First-principles data

Q: What does DFT (PBEsol) give for GaN (P63mc) (wurtzite structure, under a constant hydrostatic tension of 2 GPa, in shear on (0001) along [1-100], other stresses relaxed, stress and strain counted from the hydrostatic state)?
A: The true shear stress τ at γ = 21% is 16.0 GPa, the true shear stress τ at γ = 24.5% is 17.6 GPa, the true shear stress τ at γ = 28% is 18.9 GPa, the true shear stress τ at γ = 31.5% is 19.7 GPa, the true shear stress τ at γ = 33.3% is 19.8 GPa and the true shear stress τ at γ = 35% is 19.7 GPa.

Q: What does CCSD(T)//ωB97X-D3(BJ) give for the gas-phase ion-pair formation e⁻ + Ru(CO)(NH3) → Ru(NH3)⁻ (as loosely held pieces) + CO⁺ + e⁻ (remark: not checked against measurements)?
A: The thermodynamic threshold (T = 0 K) is 15.95 eV.

Task: estimate the DFT (r2SCAN) result for an O atom (bonded to 2 Ga and 1 Zn; 2.99 Å from the defect) at an O vacancy holding one H (charge +1; as H on metal; the missing O was bonded to 2 Ga and 1 Zn; nearest metals Ga at 1.8 Å, Ga at 2.1 Å, Ga at 3.2 Å, Zn at 3.4 Å and Zn at 3.4 Å) in a-InGaZnO (In:Ga:Zn = 1:1:2) (remark: not checked against measurements; a learned potential made the glass; includes a lasting rearrangement of the glass; without the cell's charged background, about 0.2 eV higher per unit of positive charge; with the core hole its sign may differ).
Answer: initial-state O 1s core-level binding energy shift relative to the O average in the defect-free film 0.69 eV and initial-state chemical shift of the O 1s XPS binding energy from the same atom's defect-free value 0.18 eV

Task: estimate the PBEsol ΔSCF on r²SCAN+rVV10 geometries result for an O atom (bonded to H and C; donating an H bond to O) of intact adsorbed acetylacetone (enol) on clean CoSi₂(111) with the surface stacking sequence Si/Co/Si (at a coverage of 0.91/nm²) (remark: its lab check passed, but had no case like this).
Answer: E_B(O 1s) (E_F = 0, calibrated to one experimental line) 532.91 eV

Q: What does ωB97M-V//ωB97X-D3(BJ) give for the electron-impact fragmentation of CoHCl₂ gas into a rearranged CoHCl⁺ cation and the atomic anion Cl⁻ (remark: not checked against measurements; unsure, as CCSD(T) disagrees)?
A: The thermodynamic threshold (T = 0 K) is 7.53 eV.

Q: What does ωB97X-D3(BJ) give for gaseous CuCp (name: (cyclopentadienyl)copper)?
A: The Cu–C distance (center to ligand) is 2.192 Å.

Task: estimate the DFT (PBEsol) result for the Si-terminated fluorite NiSi2(111) / 4 atomic planes of hcp Ru(0001) / Si-terminated fluorite NiSi2(111) junction (bottom layer first, near-coincidence cell with 7, 13 and 7 surface unit cells, strain no more than 2.2%, twist angles between neighbouring crystals' close-packed directions θ_1 = 5°, θ_2 = 5°, parallel lead orientations (no twin)) (remark: the same calculation in r2SCAN missed its lab check; an idealized interface).
Answer: work of adhesion of the interface between Ru and the upper NiSi₂ 3.82 J/m2

Q: What does r²SCAN ΔSCF on HSE06 geometries give for a Si atom (bonded to 4 O at 1.57 to 1.76 Å; 2.6 Å from the defect's centre; 5.4 Å into the amorphous SiO2 from the interface at the C face (000-1) of 4H-SiC) at an O vacancy (charge +2; 3.8 Å into the amorphous SiO2 from the interface at the C face (000-1) of 4H-SiC) in a stack of SiO₂/4H-SiC stack with (0001) and (000-1) interfaces (remark: atoms' shifts narrowly missed their lab check; one small model of the interface; atoms move off their sites; the frozen core made Si's shifts 12% too large in test molecules; includes this model's interface dipole)?
A: The ΔE_B(Si 2p) relative to the mean E_B inside the 4H-SiC without the defect is 4.76 eV.